Computed values

TbNi₄Cd intermetallic (F4̄3m, No. 216)
functional: r2SCAN
Tb 5d PDOS at EF (states/eV/Tb atom): 0.16
Ni 3d PDOS at EF (states/eV/Ni atom): 0.59
Cd 4d PDOS at EF (states/eV/Cd atom): 0.004

MgNi₄Ag intermetallic (F4̄3m, No. 216)
functional: r2SCAN
Ni 3d PDOS at EF (states/eV/Ni atom): 0.75
Ag 4d PDOS at EF (states/eV/Ag atom): 0.044

YZn₂Al₃ intermetallic (C2/m, No. 12)
functional: r2SCAN
Y 4d PDOS at EF (states/eV/Y atom): 0.71
Zn 3d PDOS at EF (states/eV/Zn atom): 0.012
Al 3p PDOS at EF (states/eV/Al atom): 0.24

AgAl₇ intermetallic (Fmmm, No. 69)
functional: r2SCAN
Ag 4d PDOS at EF (states/eV/Ag atom): 0.088
Al 3p PDOS at EF (states/eV/Al atom): 0.25

LaCo₂Cu intermetallic (R3m, No. 160)
functional: r2SCAN
La 5d PDOS at EF (states/eV/La atom): 0.66
La 4f PDOS at EF (states/eV/La atom): 0.074
Co 3d PDOS at EF (states/eV/Co atom): 0.58
Cu 3d PDOS at EF (states/eV/Cu atom): 0.13

TiTaWRh intermetallic (P4mm, No. 99)
functional: r2SCAN
Ti 3d PDOS at EF (states/eV/Ti atom): 0.44
Ta 5d PDOS at EF (states/eV/Ta atom): 0.41
W 5d PDOS at EF (states/eV/W atom): 0.76
Rh 4d PDOS at EF (states/eV/Rh atom): 0.44

La₂GaSn intermetallic (Amm2, No. 38)
functional: r2SCAN
La 5d PDOS at EF (states/eV/La atom): 0.65
La 4f PDOS at EF (states/eV/La atom): 0.047
Ga 4s PDOS at EF (states/eV/Ga atom): 0.010
Ga 4p PDOS at EF (states/eV/Ga atom): 0.19
Sn 5s PDOS at EF (states/eV/Sn atom): 0.009
Sn 5p PDOS at EF (states/eV/Sn atom): 0.099

Li(O₂)₄ (R3̄m, No. 166)
functional: r²SCAN+rVV10
O 2p PDOS at EF (states/eV/O atom): 0.028

SrCaCuGe₂Si (Fmmm, No. 69)
functional: r2SCAN
Sr 4d PDOS at EF (states/eV/Sr atom): 0.17
Ca 3d PDOS at EF (states/eV/Ca atom): 0.19
Cu 3d PDOS at EF (states/eV/Cu atom): 0.047
Ge 4s PDOS at EF (states/eV/Ge atom): 0.005
Ge 4p PDOS at EF (states/eV/Ge atom): 0.16
Si 3p PDOS at EF (states/eV/Si atom): 0.17

Mg₂Zn₃Al intermetallic (R3̄m, No. 166)
functional: r2SCAN
Zn 3d PDOS at EF (states/eV/Zn atom): 0.010
Al 3p PDOS at EF (states/eV/Al atom): 0.29

CaMgZnGa intermetallic (F4̄3m, No. 216)
functional: r2SCAN
Ca 3d PDOS at EF (states/eV/Ca atom): 0.25
Zn 3d PDOS at EF (states/eV/Zn atom): 0.004
Ga 4s PDOS at EF (states/eV/Ga atom): 0.019
Ga 4p PDOS at EF (states/eV/Ga atom): 0.37

Ba5Rh2Au2 (Cmce)
functional: r2SCAN
Ba 5d PDOS at EF (states/eV/Ba atom): 0.66
Rh 4d PDOS at EF (states/eV/Rh atom): 0.53
Au 5d PDOS at EF (states/eV/Au atom): 0.027